Computed values

Os (osmium) (space group P63/mmc), Na impurity
functional: PBEsol on r2SCAN geometries
remark: the same calculation in r2SCAN missed its lab check on differences between solutes
equilibrium E_a for diffusion via vacancies, from the ground-state site: 6.08 eV

germanium-I, point defect Au_Ge, at the measured lattice, charge -2, spin 1/2, about Cs symmetry
functional: PBEsol on HSE06 geometries
remark: not a gapped ground state in this method; sensitive to the k-mesh
total gold spin population: 0.10 electrons
total germanium spin population: 0.90 electrons

reactant complex of the gas-phase abstraction Rh(EtCp)(chd) + H → Rh(cyclo[CH2CHCHCHCHCH])(EtCp) + H2, doublet; chd: 1,3-cyclohexadiene
functional: ωB97M-V//ωB97X-D3(BJ)
remark: not checked against measurements
ΔH_298 with respect to the isolated reactants: -116.3 kJ mol⁻¹

bare Ru(0001) surface, band of the Ru-W stretch of W bonded to four F and three Ru (mixed with the Ru-F stretch of F bonded to Ru and W; one mode per cell) at the reacting site after the step WF5* → WF4* + F* (earlier: WF6 dissociates at its bond to F), 1.0 nm² cell
functional: r2SCAN+rVV10
remark: not checked against measurements; the product may have lower forms
IR intensity per cell from the dynamic dipole normal to the surface: 8.7 km/mol

the aqueous cleavage of the In-As bond of In(OH)2(H2O)-AsH2 (a cluster model of InAs) by water, 1 further explicit water, in pure water, hydrolysis
functional: ωB97M-V/SMD//B3LYP-D4
remark: this method missed its lab check; a structure keeps a stray imaginary mode; includes the metal's uptake of water; the metal may hold too few waters
relative electronic energy of the product complex (separated reactants set to zero): 18.7 kJ mol⁻¹

Si(CH3)2(OC(CF3)(CHC(CF3)(O)))* → Si(CH3)(OC(CF3)(CHC(CF3)(O)))* + CH3* on the Cu(111) surface
functional: harmonic transition-state theory on r2SCAN+rVV10//rev-vdW-DF2
remark: the same calculation in rev-vdW-DF2 missed its lab check on barriers
decadic logarithm of the forward rate coefficient in s⁻¹ at 200 °C: 2.5
decadic logarithm of the forward rate coefficient in s⁻¹ at 300 °C: 4.3
decadic logarithm of the forward rate coefficient in s⁻¹ at 400 °C: 5.6
log10 of the site-normalized backward rate constant in s⁻¹ at unit coverages, 300 °C: 9.3

rhombohedral BTO, point defect Ag_Ba
functional: DFT (r2SCAN)
remark: the spin is unsure
unpaired electron number in the q = +1 state: 0.0
unpaired electron number in the q = 0 state: 1
unpaired electron number in the q = -1 state: 0.0

the gas-phase dissociation HfCl4(C2H4) → HfCl3(C2H4) + Cl
functional: CCSD(T)//ωB97X-D3(BJ)
remark: not checked against measurements
BDE at 0 K: 4.21 eV

a-InGaO (In:Ga = 1:5), O atom (bonded to 2 In and 1 Ga at 1.93 to 2.25 Å), defect-free, quenched sample 3
functional: LAK on r2SCAN geometries
remark: such values missed their lab check; a learned potential made the glass
nuclear quadrupole coupling constant C_Q of ¹⁷O: -2.38 MHz

antiferrodistortive STO, point defect Re_Ti, charge +3
functional: DFT (r2SCAN)
avg. Bader charge (6 O sites, 1.9 Å from defect center): -1.16 e
avg. Bader charge (8 Sr sites, 3.5 Å from defect center): 1.64 e
QTAIM charge of a single Ti atom 4.0 Å away from the defect centre: 2.29 e
avg. Bader charge (2 O sites, 4.3 Å from defect center): -1.29 e
QTAIM charge of a single Ti atom 5.5 Å away from the defect centre: 2.31 e

Be-substituted SiGe (F-43m, 3.12% Be occupancy on the Si site, 7.3×10²⁰ cm⁻³), ordered alloy, periodic array of neutral dopants, at the undoped r2SCAN lattice, no spin-orbit coupling
functional: LAK on r2SCAN geometries
remark: not checked against measurements
rigid-band Fermi energy measured downward from the valence band edge of the dopant-free host at matched hole density: 0.442 eV
Fermi-level density of states N(E_F) for the same number of holes in rigid host bands: 5.6e+21 per eV per cm³

the reaction HCHO* → CH2* + O* on Ir(111) precovered with 2.9 PF3 per nm², 1.03 nm² cell
functional: harmonic transition-state theory on rev-vdW-DF2
remark: this method missed its lab check on clean surfaces' barriers; an adsorbed state may be short-lived
log10 of the site-normalized backward rate constant in s⁻¹ at unit coverages, 300 °C: 3.0

bare Al(111), F atom (bonded to W, and to Al of the surface; one of 3 alike) of intact adsorbed WF6, coverage 0.91 per nm²
functional: r2SCAN on r2SCAN+rVV10 geometries
remark: partly dissociated, with a bond stretched by over 18%; at best metastable, as a reacted form is lower
net Bader charge of the fluorine atom in the ground state: -0.86 e
F Bader charge (core-hole state, incl. hole charge): -0.12 e
change in adsorbate Bader electron population from the ground state to the core-hole state (overestimates electron transfer): 0.58
initial-state ΔBE(F 1s) range across like atoms (max − min): 0.60 eV

Re (rhenium) (space group P63/mmc), Ta solute atom at an Re lattice site near the I2 SF on (0001)
functional: DFT (r2SCAN)
remark: not checked against measurements
segregation energy at the site closest to the fault plane (negative = bound): -0.488 eV

bare NiAl(110), ordered monolayer of the carboxylic acid C13H23F3O2 (R-COOH → RCOO* + ½ H2, R = 12,12,12-trifluorododecyl), 4.33 molecules per nm², 1 per cell
functional: optB88-vdW on rev-vdW-DF2 geometries
remark: this kind of calculation missed its lab check; such changes were mostly too negative; noisy by about 0.05 eV
work function shift ΔΦ on coating: -0.39 eV

α-aluminum oxide, V_O-Ca_Al associate, charge -1
functional: DFT (r2SCAN)
remark: such values missed their lab check, which had only other elements
initial-state Al 2p BE shift vs. pristine bulk (one atom at 2.3 Å from the defect center, lower-valued of 2 distinct environments there): -0.68 eV
initial-state Al 2p core-level shift (CLS, binding-energy scale) from pristine bulk for one atom in the shell 2.3 Å from the defect center, higher in value of the shell's 2 site classes: -0.44 eV
initial-state ΔBE(Al 2p) vs. defect-free crystal (single atom at r = 2.5 Å from defect center): -0.62 eV
initial-state ΔBE(Al 2p) vs. defect-free crystal (single atom at r = 3.3 Å from defect center): -0.63 eV

amorphous In-Zn oxide (In:Zn = 1:3), Zn atom (bonded to 4 O; to 5 O without the defect; 3.93 Å from the defect) at an O vacancy with one H 4.1 Å away (charge -1; as H on metal; the missing O was bonded to 1 In and 3 Zn; the metals nearest to the vacant site are In at 1.4 Å, Zn at 1.8 Å, Zn at 2.1 Å, Zn at 2.7 Å and Zn at 3.3 Å)
functional: DFT (r2SCAN)
remark: not checked against measurements; a learned potential made the glass; it may ionize in a larger cell; metals trap two of the electrons, and in HSE06 such forms are almost never as stable as charge +1; without the cell's charged background, about 0.2 eV higher per unit of positive charge; with the core hole its sign may differ
Zn 1s XPS binding energy shift (initial-state approximation) referenced to the mean of all Zn sites in the defect-free film: 0.11 eV
defect-induced initial-state shift in the Zn 1s binding energy of the same atom: -0.22 eV

amorphous InGaZnO_x (In/Ga/Zn molar ratio 1/2/1), Zn atom (bonded to 4 O; 3.81 Å from the defect) at interstitial H (charge -1; as H on metal; nearest metals Zn at 1.7 Å, Ga at 1.9 Å, Zn at 2.4 Å, Ga at 2.5 Å and In at 3.4 Å)
functional: LAK on r2SCAN geometries
remark: such values missed their lab check; a learned potential made the glass; usually not the lowest form at this charge
C_Q(⁶⁷Zn): 35.0 MHz

hydroxylated β-Ga2O3(010) surface with 5.8 terminal and 5.8 bridging OH groups per nm², Cl atom (bonded to Ga of the surface; accepting 3 H bonds from O) of reacted HCl (split into Cl (on Ga) and H (on O)), coverage 0.73 per nm²
functional: PBEsol ΔSCF on r2SCAN+rVV10 geometries
remark: not checked against measurements; other products may be lower
Cl 2p3/2 core-electron binding energy shift (ΔCEBE) relative to Cl bound to H in an isolated HCl molecule: -4.01 eV

AlSc (space group Pm-3m), isolated [110] nanowire with a diameter of 1.36 nm, made, 36 atoms per repeat, as Al18Sc18
functional: PBEsol on rescaled r2SCAN geometries
remark: functionals differ widely on its moments
maximum atomic magnetic moment: 0.14 μ_B
lowest site magnetic moment (largest moment taken as positive): -0.01 μ_B
sum of local magnetic moments per 36-atom cell: 0.27 μ_B

SiH3 adsorbed on the F-precovered Si-terminated C54-TiSi2(111) surface (15.4 F/nm²), 1.36 nm² cell
functional: rev-vdW-DF2
remark: this method missed its lab check on clean surfaces; the surface itself rearranges; the layer rearranges into a lower form than its reference; the layer has a lower arrangement that the search missed; may include a further rebuilding of the surface
formation energy relative to SiH4(g) and H2(g): 0.60 eV
shift in adsorption energy vs. the clean surface (positive if weaker): 1.00 eV

F/NH-terminated β-Si3N4(0001) (6.0 F/nm², 6.0 NH/nm²), etch step (*N)2SiF2 + CH3F(g) → (*N)SiF3 + *N(CH3) (CH3F breaking the Si-N back bond; once the site has reacted with 1 HF; the site also has a dative bond to *NH2), 1.50 nm² cell
functional: r2SCAN+rVV10
Si-F distance at the transition state (a bond that the reaction forms): 1.77 Å
N-C distance at the transition state (a bond that the reaction forms): 2.39 Å
scissile F–C bond length in the transition structure: 2.05 angstrom
scissile Si–N bond length in the transition structure: 1.95 angstrom
lower bound for the imaginary wavenumber at the transition state: 431 cm⁻¹

Si0.5Ge0.5(100)-(2×1), with one Cl on each dimer atom, etch step Cl(g) → Cl (on its neighbour Si), with none of the surface's bonds parted (the first reaction of Cl• near the Si-Si back bond of (*Ge)(*GeCl)(*Si)SiCl), 1.22 nm² cell
functional: r2SCAN+rVV10
remark: this method missed its lab check on barriers; another bond may react more easily; its electronic state is in doubt; one random arrangement of the alloy; semilocal DFT tends to lower or remove radicals' barriers; the etchant has already bound at the start; the saddle may be that of another motion
activation energy from the initial state: 0.05 eV

HfN (hafnium nitride) (space group Fm-3m), Mg impurity, rich limits set by the pure elements or spontaneous vacancies, ignoring other compounds
functional: PBEsol on r2SCAN geometries
remark: the same calculation in r2SCAN missed its lab check
equilibrium activation energy for diffusion by the Hf vacancy mechanism, relative to its most stable site (Hf-rich limit): 6.42 eV
N-rich equilibrium activation enthalpy of diffusion via V_Hf, with its most stable site as the zero of energy: 4.52 eV